Calculated properties

Cu2GaBTeSe3 (P1) by PET-MAD-S 1.6 (machine-learned potential) => Hill-averaged shear modulus G$_H$ 34.50 GPa, isotropic Young's modulus in the Voigt–Reuss–Hill (VRH) scheme 88.63 GPa, highest zone-center phonon frequency of the computed cell 513.9 1/cm, enthalpy of mixing ΔH$_{mix}$ from the I$\bar{4}$ end members Cu$_2$GaBSe$_4$ and Cu$_2$GaBTe$_4$ 15.38 meV atom⁻¹, polycrystalline Poisson's ratio ν (Hill average) 0.284, longitudinal acoustic velocity (polycrystalline average) 4.453 km s⁻¹
tetragonal Ge$_2$Nb$_4$GaSiSb$_4$ (I$\bar{4}$2m, tetragonal) by PET-OMat-S (machine-learned potential) => Hill-averaged shear modulus G$_H$ 72.29 GPa, isotropic Young's modulus in the Voigt–Reuss–Hill (VRH) scheme 180.1 GPa, highest zone-center phonon frequency of the computed cell 291.7 1/cm, enthalpy of mixing ΔH$_{mix}$ from the P$\bar{4}$m2 end members GeNb$_2$SiSb$_2$ and GeNb$_2$GaSb$_2$ -3.412 meV atom⁻¹, polycrystalline Poisson's ratio ν (Hill average) 0.246, longitudinal acoustic velocity (polycrystalline average) 5.203 km s⁻¹
hexagonal NaSrP (sodium strontium phosphide) (P$\bar{6}$2m, hexagonal) by PET-OMAD-S (machine-learned potential) => Hill-averaged shear modulus G$_H$ 28.36 GPa, isotropic Young's modulus in the Voigt–Reuss–Hill (VRH) scheme 68.16 GPa, c$_{11}$ 69.75 GPa, c$_{12}$ 19.22 GPa, c$_{13}$ 20.79 GPa, c$_{33}$ 83.29 GPa
orthorhombic ordered Sc$_{0.8}$Ga$_{0.2}$N (Immm, orthorhombic) by PET-OMAD-S (machine-learned potential) => Hill-averaged shear modulus G$_H$ 142.0 GPa, isotropic Young's modulus in the Voigt–Reuss–Hill (VRH) scheme 343.3 GPa, polycrystalline Poisson's ratio ν (Hill average) 0.209, longitudinal acoustic velocity (polycrystalline average) 8.871 km s⁻¹, S-wave velocity of the polycrystalline material 5.383 km s⁻¹, θ$_D$^el 800.5 K
monoclinic Sc$_3$RbCu$_2$O$_6$ (scandium rubidium copper oxide) (C2/m, monoclinic) by SevenNet-l3i5 (machine-learned potential) => Hill-averaged shear modulus G$_H$ 28.01 GPa, isotropic Young's modulus in the Voigt–Reuss–Hill (VRH) scheme 77.08 GPa, highest zone-center phonon frequency of the computed cell 625.7 1/cm, polycrystalline Poisson's ratio ν (Hill average) 0.376, longitudinal acoustic velocity (polycrystalline average) 5.750 km s⁻¹, S-wave velocity of the polycrystalline material 2.565 km s⁻¹
monoclinic BaNbP$_2$O$_8$ (C2/m, monoclinic) by GGA-PBEsol => Hill-averaged shear modulus G$_H$ 32.36 GPa, isotropic Young's modulus in the Voigt–Reuss–Hill (VRH) scheme 82.20 GPa, polycrystalline Poisson's ratio ν (Hill average) 0.270, longitudinal acoustic velocity (polycrystalline average) 5.051 km s⁻¹, S-wave velocity of the polycrystalline material 2.835 km s⁻¹, θ$_D$^el 385.7 K
triclinic AgCuZnSiTe$_3$Se (P1, triclinic) by PET-OMat-S (machine-learned potential) => Hill-averaged shear modulus G$_H$ 19.54 GPa, isotropic Young's modulus in the Voigt–Reuss–Hill (VRH) scheme 51.51 GPa, highest zone-center phonon frequency of the computed cell 331.7 1/cm, enthalpy of mixing ΔH$_{mix}$ from the I$\bar{4}$ end members AgCuZnSiSe$_4$ and AgCuZnSiTe$_4$ 8.895 meV atom⁻¹, polycrystalline Poisson's ratio ν (Hill average) 0.318, longitudinal acoustic velocity (polycrystalline average) 3.653 km s⁻¹
monoclinic Nb$_2$V$_4$N$_3$ (niobium vanadium nitride) (C2, monoclinic) by PET-OMat-S (machine-learned potential) => Hill-averaged shear modulus G$_H$ 104.9 GPa, isotropic Young's modulus in the Voigt–Reuss–Hill (VRH) scheme 275.6 GPa, highest zone-center phonon frequency of the computed cell 687.0 1/cm, enthalpy of mixing ΔH$_{mix}$ from the P$\bar{3}$1m end members Nb$_2$N and V$_2$N 56.46 meV atom⁻¹, polycrystalline Poisson's ratio ν (Hill average) 0.314, longitudinal acoustic velocity (polycrystalline average) 7.547 km s⁻¹
rhombohedral CsTlBa$_2$Br$_6$ (cesium thallium barium bromide) (R3, rhombohedral) by GGA-PBEsol => Hill-averaged shear modulus G$_H$ 3.80 GPa, isotropic Young's modulus in the Voigt–Reuss–Hill (VRH) scheme 10.51 GPa, c$_{11}$ 23.85 GPa, c$_{12}$ 16.44 GPa, c$_{13}$ 12.64 GPa
tetragonal intermetallic HfPtCu$_2$ (P4/mmm, tetragonal) by SevenNet-0 (machine-learned potential) => Hill-averaged shear modulus G$_H$ 43.36 GPa, isotropic Young's modulus in the Voigt–Reuss–Hill (VRH) scheme 118.8 GPa, c$_{11}$ 260.2 GPa, c$_{12}$ 186.6 GPa, c$_{13}$ 111.2 GPa, c$_{33}$ 146.7 GPa
monoclinic intermetallic AgIn$_2$Sn (Cm, monoclinic) by PET-OMAD-S (machine-learned potential) => Hill-averaged shear modulus G$_H$ 4.59 GPa, isotropic Young's modulus in the Voigt–Reuss–Hill (VRH) scheme 13.38 GPa, polycrystalline Poisson's ratio ν (Hill average) 0.458, longitudinal acoustic velocity (polycrystalline average) 2.676 km s⁻¹, S-wave velocity of the polycrystalline material 0.749 km s⁻¹, θ$_D$^el 89.25 K
tetragonal intermetallic Ru$_4$CuAl$_5$ (P4/mmm, tetragonal) by PET-OMat-S (machine-learned potential) => Hill-averaged shear modulus G$_H$ 93.00 GPa, isotropic Young's modulus in the Voigt–Reuss–Hill (VRH) scheme 236.6 GPa, c$_{11}$ 267.1 GPa, c$_{12}$ 132.6 GPa, c$_{13}$ 119.5 GPa, c$_{33}$ 278.3 GPa
trigonal ordered Ca$_{0.5}$Sr$_{2.5}$As$_2$ (P$\bar{3}$m1, trigonal) by PET-MAD-S 1.6 (machine-learned potential) => Hill-averaged shear modulus G$_H$ 15.61 GPa, isotropic Young's modulus in the Voigt–Reuss–Hill (VRH) scheme 40.46 GPa, c$_{11}$ 66.46 GPa, c$_{12}$ 32.25 GPa, c$_{13}$ 29.47 GPa, c$_{33}$ 28.00 GPa
rhombohedral intermetallic Co$_2$NiAl$_2$ (R3m, rhombohedral) by PET-OMat-S (machine-learned potential) => Hill-averaged shear modulus G$_H$ 63.99 GPa, isotropic Young's modulus in the Voigt–Reuss–Hill (VRH) scheme 169.1 GPa, c$_{11}$ 289.6 GPa, c$_{12}$ 105.0 GPa, c$_{13}$ 81.78 GPa, c$_{33}$ 302.3 GPa
SrAg5Cd (I-4m2) by SevenNet-l3i5 (machine-learned potential) => Hill-averaged shear modulus G$_H$ 15.56 GPa, isotropic Young's modulus in the Voigt–Reuss–Hill (VRH) scheme 42.96 GPa, c$_{11}$ 78.26 GPa, c$_{12}$ 55.72 GPa, c$_{13}$ 42.92 GPa, c$_{33}$ 99.84 GPa
monoclinic SrGeSb$_2$O$_8$ (C2/m, monoclinic) by GGA-PBEsol => Hill-averaged shear modulus G$_H$ 30.88 GPa, isotropic Young's modulus in the Voigt–Reuss–Hill (VRH) scheme 77.11 GPa, polycrystalline Poisson's ratio ν (Hill average) 0.248, longitudinal acoustic velocity (polycrystalline average) 4.224 km s⁻¹, S-wave velocity of the polycrystalline material 2.444 km s⁻¹
monoclinic ordered MnCd$_{0.5}$Hg$_{0.5}$S$_{1.5}$Se$_{0.5}$ (Pm, monoclinic) by MACE-MPA-0 (machine-learned potential) (remark: not the ground state) => Hill-averaged shear modulus G$_H$ 12.55 GPa, isotropic Young's modulus in the Voigt–Reuss–Hill (VRH) scheme 34.51 GPa, polycrystalline Poisson's ratio ν (Hill average) 0.375, longitudinal acoustic velocity (polycrystalline average) 3.568 km s⁻¹, S-wave velocity of the polycrystalline material 1.595 km s⁻¹, θ$_D$^el 182.8 K
trigonal Rh$_3$P$_3$I$_5$Br (P31m, trigonal) by rVV10 => Hill-averaged shear modulus G$_H$ 17.12 GPa, isotropic Young's modulus in the Voigt–Reuss–Hill (VRH) scheme 45.11 GPa, c$_{11}$ 94.46 GPa, c$_{12}$ 30.81 GPa, c$_{13}$ 19.76 GPa, c$_{33}$ 56.11 GPa
monoclinic MgZn$_5$S$_4$Te$_2$ (Cm, monoclinic) by PET-MAD-S 1.6 (machine-learned potential) => Hill-averaged shear modulus G$_H$ 27.59 GPa, isotropic Young's modulus in the Voigt–Reuss–Hill (VRH) scheme 71.91 GPa, polycrystalline Poisson's ratio ν (Hill average) 0.303, longitudinal acoustic velocity (polycrystalline average) 4.696 km s⁻¹, S-wave velocity of the polycrystalline material 2.496 km s⁻¹, θ$_D$^el 292.2 K
triclinic MgGaAlS$_2$Te$_2$ (P1, triclinic) by SevenNet-0 (machine-learned potential) => Hill-averaged shear modulus G$_H$ 13.76 GPa, isotropic Young's modulus in the Voigt–Reuss–Hill (VRH) scheme 35.65 GPa, highest zone-center phonon frequency of the computed cell 380.7 1/cm, polycrystalline Poisson's ratio ν (Hill average) 0.295, longitudinal acoustic velocity (polycrystalline average) 3.529 km s⁻¹, S-wave velocity of the polycrystalline material 1.902 km s⁻¹
In3GaN4 (Cm) by PET-OMAD-S (machine-learned potential) => Hill-averaged shear modulus G$_H$ 58.07 GPa, isotropic Young's modulus in the Voigt–Reuss–Hill (VRH) scheme 152.8 GPa, highest zone-center phonon frequency of the computed cell 595.7 1/cm, enthalpy of mixing ΔH$_{mix}$ from the P63mc end members InN and GaN 39.92 meV atom⁻¹, polycrystalline Poisson's ratio ν (Hill average) 0.316, Vickers hardness predicted by an empirical model 8.769 GPa
Sr2RhGa (R3m) by SevenNet-l3i5 (machine-learned potential) => Hill-averaged shear modulus G$_H$ 5.49 GPa, isotropic Young's modulus in the Voigt–Reuss–Hill (VRH) scheme 14.96 GPa, c$_{11}$ 55.99 GPa, c$_{12}$ 43.69 GPa, c$_{13}$ 4.32 GPa, c$_{33}$ 11.91 GPa
Cu2NiSiS4 (I-42m) by SevenNet-l3i5 (machine-learned potential) (remark: not the ground state) => Hill-averaged shear modulus G$_H$ 24.94 GPa, isotropic Young's modulus in the Voigt–Reuss–Hill (VRH) scheme 68.06 GPa, c$_{11}$ 102.2 GPa, c$_{12}$ 75.29 GPa, c$_{13}$ 72.97 GPa, c$_{33}$ 105.4 GPa
tetragonal KTlH$_2$I$_4$ (I422, tetragonal) by GGA-PBEsol => Hill-averaged shear modulus G$_H$ 6.38 GPa, isotropic Young's modulus in the Voigt–Reuss–Hill (VRH) scheme 16.51 GPa, c$_{11}$ 26.13 GPa, c$_{12}$ 14.10 GPa, c$_{13}$ 8.55 GPa
tetragonal lanthanum vanadate (I4$_1$/amd, tetragonal) by GGA-PBEsol => Hill-averaged shear modulus G$_H$ 34.83 GPa, isotropic Young's modulus in the Voigt–Reuss–Hill (VRH) scheme 94.98 GPa, c$_{11}$ 198.7 GPa, c$_{12}$ 38.08 GPa, c$_{13}$ 77.82 GPa, c$_{33}$ 297.1 GPa
Be2PbS3 (P-3m1) by PET-OMat-S (machine-learned potential) => Hill-averaged shear modulus G$_H$ 31.65 GPa, isotropic Young's modulus in the Voigt–Reuss–Hill (VRH) scheme 83.95 GPa, c$_{11}$ 115.2 GPa, c$_{12}$ 55.61 GPa, c$_{13}$ 59.73 GPa, c$_{33}$ 150.7 GPa
Ag4Au2TaNbS8 (P-4m2) by PET-MAD-S 1.6 (machine-learned potential) => Hill-averaged shear modulus G$_H$ 12.84 GPa, isotropic Young's modulus in the Voigt–Reuss–Hill (VRH) scheme 32.88 GPa, c$_{11}$ 35.03 GPa, c$_{12}$ 21.86 GPa, c$_{13}$ 9.16 GPa, c$_{33}$ 80.80 GPa
rhombohedral Ga$_4$NP$_2$Sb (R3m, rhombohedral) by SevenNet-l3i5 (machine-learned potential) => Hill-averaged shear modulus G$_H$ 21.64 GPa, isotropic Young's modulus in the Voigt–Reuss–Hill (VRH) scheme 58.80 GPa, c$_{11}$ 97.92 GPa, c$_{12}$ 57.77 GPa, c$_{13}$ 47.71 GPa, c$_{33}$ 121.8 GPa
orthorhombic intermetallic CoAu$_5$ (Cmmm, orthorhombic) by PET-OMat-S (machine-learned potential) (remark: not the ground state; doubtful: it relaxed to a cell whose proportions differ from the given one's by over 8%) => Hill-averaged shear modulus G$_H$ 18.52 GPa, isotropic Young's modulus in the Voigt–Reuss–Hill (VRH) scheme 53.09 GPa, polycrystalline Poisson's ratio ν (Hill average) 0.434, longitudinal acoustic velocity (polycrystalline average) 3.049 km s⁻¹, S-wave velocity of the polycrystalline material 1.044 km s⁻¹, θ$_D$^el 137.5 K
orthorhombic BaMo$_2$O$_4$ (barium molybdenum oxide) (Imma, orthorhombic) by GGA-PBEsol => Hill-averaged shear modulus G$_H$ 21.94 GPa, isotropic Young's modulus in the Voigt–Reuss–Hill (VRH) scheme 62.31 GPa, maximum atom-resolved spin moment 1.366 μB, polycrystalline Poisson's ratio ν (Hill average) 0.420, longitudinal acoustic velocity (polycrystalline average) 4.792 km s⁻¹, S-wave velocity of the polycrystalline material 1.783 km s⁻¹
orthorhombic intermetallic SrCaAuZn (Amm2, orthorhombic) by PET-OMAD-S (machine-learned potential) => Hill-averaged shear modulus G$_H$ 14.75 GPa, isotropic Young's modulus in the Voigt–Reuss–Hill (VRH) scheme 38.90 GPa, polycrystalline Poisson's ratio ν (Hill average) 0.319, longitudinal acoustic velocity (polycrystalline average) 3.043 km s⁻¹, S-wave velocity of the polycrystalline material 1.571 km s⁻¹, θ$_D$^el 174.4 K
Zr3AgZn2 (P4/mmm) by MACE-MPA-0 (machine-learned potential) => Hill-averaged shear modulus G$_H$ 33.66 GPa, isotropic Young's modulus in the Voigt–Reuss–Hill (VRH) scheme 90.25 GPa, c$_{11}$ 115.1 GPa, c$_{12}$ 73.43 GPa, c$_{13}$ 89.51 GPa, c$_{33}$ 121.7 GPa